Simulation summary

Within HSE06 on r²SCAN+rVV10 geometries, a free-standing (100) slab of polar orthorhombic (Pca21) ZrO$_{2}$ with 6 cation layers (polar along c, each face carrying 1 NH$_{3}$ per 26 Å² surface cell) (remark: not checked against measurements; sensitive to the arrangement of H) is found to have a magnitude of the difference between its faces' vacuum levels of 0.00 eV and a change in ionisation energy from the bare film (from the bulk band edge, mean of both faces) of -1.11 eV.

Within DFT (PBEsol), Pca2₁ ZrO$_{2}$ with 12.5% Ta on cation sites and 6.25% N on anion sites (zero external stress, one Zr$_{28}$Ta$_{4}$O$_{60}$N$_{4}$ SQS supercell, one domain, index 1 for the long axis and 3 for the polar axis, pointing along P relative to fluorite) (remark: not checked against measurements) is found to have an elastic constant C11 of 372 GPa, an elastic constant C22 of 386 GPa, an elastic constant C33 of 383 GPa, an elastic constant C23 of 133 GPa, an elastic constant C13 of 115 GPa and an elastic constant C12 of 145 GPa.

the ring-opening step cyclo[C(C)CCHC(CC)CHCH]* -> CCHC(CC)CHCHCC* on the Ru(0001) surface was studied in RPBE//rev-vdW-DF2 (remark: not checked against measurements), where its reaction energy (each species adsorbed separately) equals -0.15 eV.

An O atom (neighbours Ga at 1.82 Å (which has 4 O), Zn at 1.92 Å (4 O), Zn at 1.97 Å (4 O); 2.42 Å from the defect) at interstitial H (charge 0; as H on metal; nearest metals Zn at 1.8 Å, Zn at 1.9 Å, Zn at 2.2 Å, Zn at 2.6 Å and Zn at 2.8 Å) in amorphous oxide of Ga and Zn in the atomic ratio 1:1 was studied in DFT (r2SCAN) (remark: a learned potential made the glass; the structure isn't a minimum in HSE06; this form is never the stable one in HSE06), where its isotropic ¹⁷O hyperfine coupling equals -39.9 MHz, its principal ¹⁷O hyperfine value (smallest in size) equals -21.4 MHz, its principal ¹⁷O hyperfine value (middle in size) equals -21.8 MHz and its principal ¹⁷O hyperfine value (largest in size) equals -76.7 MHz.

the gas-phase dissociative electron attachment e⁻ + Hf(OMe)4(CO) → Hf(OMe)3(CO)⁻ + OCH3 was studied in B2GP-PLYP-D3(BJ)//ωB97X-D3(BJ) (remark: not checked against measurements), where its thermochemical threshold energy at 0 K equals 3.92 eV.

the reaction AlCl3(CO)(g) + e⁻ → AlCl2(CO)⁺(g) + Cl(g) + 2e⁻ was studied in ωB97M-V//ωB97X-D3(BJ) (remark: not checked against measurements), where its thermochemical threshold energy at 0 K equals 12.09 eV.

Within RPBE ΔSCF on r²SCAN+rVV10 geometries, an O atom (bonded to H and O) of intact adsorbed H2O2 on bare NiAl(110) (coverage 1.08 per nm²) (remark: its lab check passed, but had no case like this; at best metastable, as a reacted form is lower) is found to have a core-level O 1s binding energy (from the Fermi level, calibrated to one measured line) of 531.56 eV.

Within DFT (r2SCAN), an O atom (bonded to 2 In and 1 Ga; 1.58 Å from the defect) at interstitial H (charge +1; as a hydroxyl; nearest metals In at 2.4 Å, In at 2.6 Å, In at 2.7 Å, In at 2.7 Å and Ga at 2.9 Å) in amorphous oxide of In and Ga in the atomic ratio 2:1 (remark: such values missed their lab check; a learned potential made the glass) is found to have a quadrupole coupling C_Q of ¹⁷O of -2.76 MHz and a field-gradient asymmetry η of 0.47.

Within rev-vdW-DF2//r²SCAN+rVV10, H2 adsorbed on a-TiO$_{2}$ (4.1 OH/nm²) after the reaction O-H* + Ru(EtCp)2 → O-Ru(EtCp)* + EtCpH (slab cell with a surface area of 1.46 nm²) (remark: not checked against measurements; includes a rearrangement of the surface; one patch of a glass that a learned potential made; the adsorbed molecule has a nearly broken bond) is found to have a molecular adsorption energy (negative if bound) of -0.22 eV.

Within PBE0-D3(BJ) on r²SCAN+rVV10 geometries, one Cl2 molecule in amorphous-phase SiO$_{2}$ (lowest-energy solute site in one amorphous cell, centred 3.43 Å from the nearest atom of the solute-free host, minimum solute–host separation r(Cl–O) = 2.90 Å) (remark: not checked against measurements; a learned potential made the glass) is found to have a solution energy (from the free gas, negative if bound) of -0.60 eV.

A Cl atom (bonded to Ta; Cl-Ta 2.28 Å; one of 2 alike) of intact adsorbed TaCl5 on Ir(111) surface with a 1/4 ML (2×2) oxygen overlayer in fcc hollow sites (adsorption density 0.98 nm⁻²) was studied in r²SCAN ΔSCF on r²SCAN+rVV10 geometries (remark: not checked against measurements; at best metastable, as a reacted form is lower; a bond of the surface opens), where its core-level Cl 2p3/2 binding-energy shift (relative to Cl bonded to Ta in gaseous TaCl5, 2.32 Å from its heavy neighbour, after adding the adsorbate-free surface's work function) equals -1.65 eV, its initial-state part of the Cl 2p3/2 shift (relative to Cl bonded to Ta in gaseous TaCl5, 2.32 Å from its heavy neighbour, after adding the adsorbate-free surface's work function) equals -0.14 eV and its final-state (screening) part of the Cl 2p3/2 shift (relative to Cl bonded to Ta in gaseous TaCl5, 2.32 Å from its heavy neighbour, after adding the adsorbate-free surface's work function) equals -1.51 eV.

Within DD-PBE0, a-InGaZnO (In:Ga:Zn = 5:1:6) with one O atom replaced by F (replacing O that was bonded to Zn at 1.91, 1.93, 1.94 and 1.98 Å, Fermi energy at the conduction band edge, with respect to ½F$_{2}$ and ½O$_{2}$) (remark: a learned potential made the glass; not checked against measurements; one site in one model) is found to have a formation energy (charge +1) of -0.68 eV and a formation energy (charge -1) of -0.20 eV.

A vacancy of C next to a vacancy of C in 4H-SiC (P63mc) (in its lowest form at each charge) was studied in hybrid DFT (HSE06) (remark: not checked against measurements), where its relaxation volume (charge +1, Fermi level at the valence band top) equals -3.0 Å³, its relaxation volume (charge +1, Fermi level at the conduction band bottom) equals -2.6 Å³, its slope of the formation energy with tensile biaxial strain in the (001) plane (charge +1, Fermi level at the valence band top) equals 268 meV/%, its slope of the formation energy with tensile strain under uniaxial stress along [100] (charge +1, Fermi level at the valence band top, minimum over orientations) equals -21 meV/% and its slope of the formation energy with tensile strain under uniaxial stress along [100] (charge +1, Fermi level at the valence band top, maximum over orientations) equals 170 meV/%.

Within RPBE, fluorite-type CoSi$_{2}$ (Fm$\bar{3}$m, #225) (remark: not checked against measurements) is found to have a Fermi surface area summed over both spins of 32.2 Å⁻², a mean Fermi velocity of 7.55 ×10⁵ m/s and a density of states at the Fermi level of 0.357 states/(eV atom).

Within r²SCAN+rVV10, SiH(NMe2)3 adsorbed on amorphous Si3N4 with 4.3 NH2 and 4.3 NH per nm² (molecular adsorbate, areal density 0.86 nm⁻²) (remark: one small patch, and a learned potential made the glass; the surface is metastable, as it has a lower form) is found to have a shortest nonbonded distance from adsorbate H to surface H of 2.08 Å.

an O dangling bond (backed by one Si) with added H near the interface of SiO2 on Si(001) (model 2) (distance from interface 2 into the amorphous SiO$_{2}$: 3.8 Å) was studied in HISS (remark: one site in one model; shallow levels aren't counted; a lower structure may be missing), where its stable charge across the gap of Si equals 0.00 e.